Computed values

When Sc3Pd2Pt (P4/mmm, No. 123) is calculated with HSE06, the near-Fermi-level density of states (DOS, window half-width ≈ 0.2 eV) is 0.456 states/eV per atom.
When Ti4AuGaC2 (P-6m2, No. 187) is calculated with SevenNet-0 (machine-learned potential), the elastic stiffness constant C44 is 56.61 GPa, the Poisson's ratio from the Hill-averaged bulk and shear moduli is 0.293, the aggregate compressional wave velocity VP is 5.416 km/s, the isotropic aggregate VS is 2.933 km/s and the θD^el is 403.8 K.